First-principles data

crystal & case & method & remark & result \\
\hline
interstitial Ga near the interface of amorphous SiO2 on amorphous InGaZnO4 (model 2) & 0.9 Å into the amorphous InGaZnO4 from interface 2, bonded to 5 O at charge +3, bonded to 3 O + 1 Si at charge +1 & HSE06 & one site in one model; one charge is only metastable; the glass itself may hold the carrier; includes a wider rearrangement of the stack; not converged with the cell's size; an unsure charge correction; this method missed its lab check & ε(+3/+1) − E_VBM, a-InGaZnO4 2.93 eV; depth of the (+3/+1) defect level below the conduction band edge of amorphous InGaZnO4 -0.30 eV; ε(+3/+1) − E_VBM, a-SiO2 3.66 eV; depth of the (+3/+1) defect level below the conduction band edge of amorphous SiO2 3.81 eV \\
V_O complex with 2 N replacing 2 neighboring O, near the a-Al2O3/a-InGaZnO4 interface & a-InGaZnO4 side of interface 1, d = 6.4 Å & HSE06 & one site in one model; includes a wider rearrangement of the stack; an unsure charge correction; this method missed its lab check & ε(+5/+4) − E_VBM, a-InGaZnO4 1.31 eV \\